{"compound": "excess oxygen atom in a-Ni₅₅W₄₅", "system": "in one cell, at the highest saddle of the easiest endless path, with nearby atoms Ni 1.85, W 2.01, W 2.10, W 2.25 Å away", "method": "r2SCAN", "remark": "a learned potential made the glass", "imaginary vibrational wavenumber of the oxygen atom in a frozen host matrix, lowest of three modes [1/cm]": 313, "O local vibrational mode (LVM) frequency (middle of three, fixed host) [1/cm]": 371, "vibrational frequency ν_max of O (highest of 3 modes, fixed host) [1/cm]": 604}